Computed values

DFT (LDA) predicts that trigonal ScGe₂SbS₅ [P3m1, No. 156] has a calculated bandgap energy of 0.7 eV.
MACE-MPA-0 (machine-learned potential) predicts that monoclinic AuCr₂CoO₄ [C2/m, No. 12] has a bulk elastic modulus of 139 GPa.
PET-MAD-S 1.6 (machine-learned potential) predicts that monoclinic GaBNP [Cm, No. 8] has a mean atomic volume of 12 Å³/atom.
DFT-PBE predicts that cubic Rb₂SiF₆ (-0.5% uniaxial strain along [001]) has a mean atomic volume of 18 Å³/atom.